When an In atom (bonded to 6 O; 3.45 Å from the defect) at an O vacancy holding one H (charge +1; as H on metal; the missing O was bonded to 2 In and 1 Ga; nearest metals Ga at 1.9 Å, In at 2.1 Å, In at 2.7 Å, In at 3.3 Å and In at 3.5 Å) in amorphous In-Ga oxide (In:Ga = 2:1) is calculated with LAK on r2SCAN geometries (remark: such values missed their lab check, which had only other elements; a learned potential made the glass), the quadrupole coupling C_Q of ¹¹⁵In is -216 MHz.

We ran r2SCAN with semicore states on an In atom (bonded to 6 O at 2.12 to 2.55 Å) in amorphous In-Zn oxide (In:Zn = 1:1) (defect-free, quenched sample 5) (remark: such values missed their lab check, which had only other elements; a learned potential made the glass) and found that its quadrupole coupling C_Q of ¹¹⁵In is -107 MHz.

When an In atom (bonded to 5 O at 2.04 to 2.14 Å) in amorphous In-Ga-Zn oxide (In:Ga:Zn = 2:3:1) (defect-free, quenched sample 4) is calculated with r2SCAN with semicore states (remark: such values missed their lab check, which had only other elements; a learned potential made the glass), the quadrupole coupling C_Q of ¹¹⁵In is 194 MHz.

When an In atom (bonded to 4 O at 2.03 to 2.09 Å) in amorphous In-Zn-O with In:Zn = 2:1 (quenched structure 8, no defects) is calculated with r2SCAN with semicore states (remark: such values missed their lab check, which had only other elements; a learned potential made the glass), the quadrupole coupling C_Q of ¹¹⁵In is 274 MHz.

We ran LAK on r2SCAN geometries on an In atom (bonded to 5 O and 1 H; to 6 O without the defect; 2.17 Å from the defect) at an O vacancy holding two H (charge 0; as two H on metals; the missing O was bonded to 1 In, 1 Ga and 2 Zn; nearest metals Zn at 1.9 Å, Zn at 2.0 Å, In at 2.2 Å, Ga at 2.3 Å and Ga at 3.6 Å) in amorphous In-Ga-Zn oxide (In:Ga:Zn = 1:4:1) (remark: such values missed their lab check, which had only other elements; a learned potential made the glass; includes a lasting rearrangement of the glass) and found that its quadrupole coupling C_Q of ¹¹⁵In is 334 MHz.

When an In atom (bonded to 6 O; 2.60 Å from the defect) at interstitial H (charge -1; as a hydroxyl; nearest metals Ga at 2.3 Å, Ga at 2.6 Å, In at 2.6 Å, In at 2.9 Å and Ga at 3.1 Å) in amorphous In-Ga oxide (In:Ga = 1:1) is calculated with LAK on r2SCAN geometries (remark: such values missed their lab check, which had only other elements; a learned potential made the glass; metals trap two of the electrons, and in HSE06 such forms are almost never as stable as charge +1; includes a lasting rearrangement of the glass), the quadrupole coupling C_Q of ¹¹⁵In is 265 MHz.

When an In atom (bonded to 5 O; 3.23 Å from the defect) at two interstitial H from a split H2 (charge 0; as one H on metal and a hydroxyl; the metals nearest to either H are Zn at 1.7 Å, Zn at 1.7 Å, Zn at 2.3 Å, Ga at 2.4 Å and Ga at 2.6 Å) in a-InGaZnO4 at a low density of 5.53 g/cm³ is calculated with LAK on r2SCAN geometries (remark: such values missed their lab check, which had only other elements; a learned potential made the glass), the quadrupole coupling C_Q of ¹¹⁵In is -181 MHz.

We ran HSE06 on r2SCAN geometries on an In atom (bonded to 5 O; to 6 O without the defect; 2.91 Å from the defect) at interstitial H (charge -1; as a hydroxyl; nearest metals Zn at 2.5 Å, Ga at 2.7 Å, In at 2.7 Å, Zn at 2.7 Å and In at 2.9 Å) in amorphous indium gallium zinc oxide with an atomic ratio of In:Ga:Zn = 3:1:1 (remark: such values missed their lab check, which had only other elements; a learned potential made the glass; it may ionize in a larger cell; metals trap two of the electrons, and in HSE06 such forms are almost never as stable as charge +1) and found that its quadrupole coupling C_Q of ¹¹⁵In is -179 MHz.

When an In atom (bonded to 5 O; to 6 O without the defect; 2.70 Å from the defect) at an O vacancy holding one H (charge -1; as H on metal; the missing O was bonded to 4 In; nearest metals In at 1.9 Å, In at 1.9 Å, In at 2.2 Å, In at 2.7 Å and In at 3.9 Å) in amorphous indium gallium zinc oxide with an atomic ratio of In:Ga:Zn = 4:1:1 is calculated with LAK on r2SCAN geometries (remark: such values missed their lab check, which had only other elements; a learned potential made the glass; it may ionize in a larger cell; metals trap two of the electrons, and in HSE06 such forms are almost never as stable as charge +1), the quadrupole coupling C_Q of ¹¹⁵In is -185 MHz.

When an In atom (bonded to 5 O and 1 H; to 6 O without the defect; 1.97 Å from the defect) at interstitial H (charge -1; as H on metal; nearest metals In at 1.9 Å, In at 2.0 Å, Ga at 3.2 Å, Ga at 3.2 Å and In at 3.5 Å) in amorphous In-Ga-O with In:Ga = 1:2 is calculated with LAK on r2SCAN geometries (remark: such values missed their lab check, which had only other elements; a learned potential made the glass; usually not the lowest form at this charge; includes a lasting rearrangement of the glass), the quadrupole coupling C_Q of ¹¹⁵In is -130 MHz.

We ran LAK on r2SCAN geometries on an In atom (bonded to 6 O; 3.96 Å from the defect) at an O vacancy with two H 2.1 and 4.1 Å away (charge +2; as one H on metal and a hydroxyl; the missing O was bonded to 1 In and 2 Ga; the metals nearest to the vacant site are Ga at 2.4 Å, In at 2.5 Å, Ga at 2.6 Å, In at 3.2 Å and In at 3.3 Å) in amorphous indium gallium zinc oxide with an atomic ratio of In:Ga:Zn = 3:2:1 (remark: such values missed their lab check, which had only other elements; a learned potential made the glass) and found that its quadrupole coupling C_Q of ¹¹⁵In is 130 MHz.

When an In atom (bonded to 6 O; 4.00 Å from the defect) at an O vacancy holding one H (charge +1; as H on metal; the missing O was bonded to 2 In and 2 Zn; nearest metals Zn at 1.9 Å, In at 2.1 Å, In at 2.2 Å, Zn at 2.7 Å and Zn at 3.4 Å) in amorphous In-Zn-O with In:Zn = 1:2 is calculated with r2SCAN (remark: such values missed their lab check, which had only other elements; a learned potential made the glass; includes a lasting rearrangement of the glass), the quadrupole coupling C_Q of ¹¹⁵In is 290 MHz and the field-gradient asymmetry η is 0.27.

We ran r2SCAN with semicore states on an In atom (bonded to 6 O at 2.11 to 2.49 Å) in amorphous In-Zn oxide (In:Zn = 5:1) (defect-free, quenched sample 5) (remark: such values missed their lab check, which had only other elements; a learned potential made the glass) and found that its quadrupole coupling C_Q of ¹¹⁵In is 219 MHz.

When an In atom (bonded to 5 O; to 6 O without the defect; 3.55 Å from the defect) at interstitial H (charge -1; as a hydroxyl; nearest metals Zn at 2.5 Å, In at 2.7 Å, Zn at 2.7 Å, Zn at 2.8 Å and In at 3.1 Å) in amorphous indium gallium zinc oxide with an atomic ratio of In:Ga:Zn = 2:1:3 is calculated with r2SCAN (remark: such values missed their lab check, which had only other elements; a learned potential made the glass; metals trap two of the electrons, and in HSE06 such forms are almost never as stable as charge +1; includes a lasting rearrangement of the glass; the sign means little, as η is near 1), the quadrupole coupling C_Q of ¹¹⁵In is -222 MHz and the field-gradient asymmetry η is 0.90.

We ran HSE06 on r2SCAN geometries on an In atom (bonded to 5 O; 3.50 Å from the defect) at an O vacancy (charge +2; the missing O was bonded to 2 In and 1 Ga; nearest metals Ga at 2.1 Å, In at 2.4 Å, In at 2.4 Å, Zn at 2.9 Å and In at 3.5 Å) in amorphous indium gallium zinc oxide with an atomic ratio of In:Ga:Zn = 10:1:1 (remark: such values missed their lab check, which had only other elements; a learned potential made the glass; the sign means little, as η is near 1) and found that its quadrupole coupling C_Q of ¹¹⁵In is -170 MHz.

We ran HSE06 on r2SCAN geometries on an In atom (bonded to 6 O; 3.73 Å from the defect) at an O vacancy holding two H (charge 0; as two H on metals; the missing O was bonded to 4 In; nearest metals In at 2.2 Å, In at 2.2 Å, In at 2.2 Å, In at 2.4 Å and In at 3.7 Å) in amorphous In-Ga-O with In:Ga = 3:1 (remark: such values missed their lab check, which had only other elements; a learned potential made the glass) and found that its quadrupole coupling C_Q of ¹¹⁵In is 114 MHz.

We ran LAK on r2SCAN geometries on an In atom (with a share of the trapped electrons; neighbours O at 2.08, 2.20, 2.24 and 2.25 Å; nearest metal Zn at 2.71 Å; 2.08 Å from the defect) at an O vacancy (charge 0; the missing O was bonded to 3 In and 1 Zn; nearest metals Zn at 1.6 Å, In at 2.1 Å, In at 2.3 Å, In at 2.8 Å and In at 2.9 Å) in amorphous indium gallium zinc oxide with an atomic ratio of In:Ga:Zn = 5:1:6 (remark: such values missed their lab check, which had only other elements; a learned potential made the glass) and found that its quadrupole coupling C_Q of ¹¹⁵In is -248 MHz and its field-gradient asymmetry η is 0.67.

We ran r2SCAN with semicore states on an In atom (bonded to 6 O at 2.08 to 2.48 Å) in In2O3 (amorphous) (quenched structure 5, no defects) (remark: such values missed their lab check, which had only other elements; a learned potential made the glass) and found that its quadrupole coupling C_Q of ¹¹⁵In is 239 MHz.

We ran r2SCAN with semicore states on an In atom (bonded to 5 O at 2.13 to 2.18 Å) in amorphous In-Zn-O with In:Zn = 1:5 (quenched structure 4, no defects) (remark: such values missed their lab check, which had only other elements; a learned potential made the glass) and found that its quadrupole coupling C_Q of ¹¹⁵In is 185 MHz.

When an In atom (bonded to 6 O at 2.08 to 2.33 Å) in amorphous In-Ga oxide (In:Ga = 1:5) (defect-free, quenched sample 5) is calculated with LAK on r2SCAN geometries (remark: such values missed their lab check, which had only other elements; a learned potential made the glass), the quadrupole coupling C_Q of ¹¹⁵In is -162 MHz.

When an In atom (with a share of the trapped electrons; neighbours O at 2.10, 2.13, 2.16 and 2.24 Å; nearest metal In at 2.83 Å; 2.65 Å from the defect) at interstitial H (charge -1; as a hydroxyl; nearest metals Zn at 2.4 Å, In at 2.7 Å, In at 2.8 Å, In at 2.8 Å and Ga at 3.4 Å) in amorphous indium gallium zinc oxide with an atomic ratio of In:Ga:Zn = 4:2:3 is calculated with LAK on r2SCAN geometries (remark: such values missed their lab check, which had only other elements; a learned potential made the glass; it may ionize in a larger cell; metals trap two of the electrons, and in HSE06 such forms are almost never as stable as charge +1; includes a lasting rearrangement of the glass), the quadrupole coupling C_Q of ¹¹⁵In is 361 MHz and the field-gradient asymmetry η is 0.11.

When an In atom (bonded to 5 O; to 6 O without the defect; 2.11 Å from the defect) at an O vacancy (charge 0; the missing O was bonded to 2 In, 1 Ga and 1 Zn; nearest metals Zn at 1.7 Å, In at 2.1 Å, In at 2.1 Å, Ga at 2.5 Å and In at 3.3 Å) in amorphous In-Ga-Zn oxide (In:Ga:Zn = 1:2:1) is calculated with r2SCAN (remark: such values missed their lab check, which had only other elements; a learned potential made the glass), the quadrupole coupling C_Q of ¹¹⁵In is 202 MHz and the field-gradient asymmetry η is 0.77.